Formula  Space group  Case  observed  Theory  Remark  Result
triclinic ordered Hf0.5Ti0.5S1.5Se0.5  P-1, No. 2  -  -  HSE06+D3(BJ)  doubtful: a reported test of magnetic order or of stability may not show what is said of it  calculated largest energy gap near the Fermi level 0.642 eV; calculated ε(lowest unoccupied) − ε(highest occupied) 0.642 eV
MoRu2  -  (0001) surface slab, thickness ≈ 13 Å  -  vdW-DF3-opt1  -  DOS near EF (about ±0.2 eV) 1.009 states/eV per atom
orthorhombic WCo3  Pmmn, No. 59  -  -  DFT-r2SCAN  -  formation energy 0.09 eV per atom
CdS  P42/mnm  (110) surface, 12.5 Å film  CdS (wurtzite, P63mc): work function = 4.4 eV (n-type)  r2SCAN+SOC  -  work function 4.92 eV
Pt2CuZn  R-3m  neutral Zn vacancy, 36-atom cell, from the pure elements  -  WC  doubtful: it includes the strain energy of another functional's geometry  energy of formation 1.46 eV
monoclinic HgCN2 (mercury(II) cyanamide)  P2_1/c, No. 14  arsenic on the carbon site, on 1 of 8 sublattice sites  -  r2SCAN+rVV10  -  total spin moment ms of the cell 1 Bohr magnetons; largest on-site spin moment 0.319 Bohr magnetons
akimotoite (MgSiO3)  R-3  Y substituting for Mg, 1 in 8  -  DFT-PBEsol  doubtful  total spin moment ms of the cell 0.481 Bohr magnetons; largest on-site spin moment 0.163 Bohr magnetons
trigonal Zr6MnSi2  P31m, No. 157  neutral manganese self-interstitial, 27-site supercell, all Δμ = 0 relative to the elemental phases  -  DFT-HSE06  doubtful: it includes the strain energy of another functional's geometry  energy of formation 2.12 eV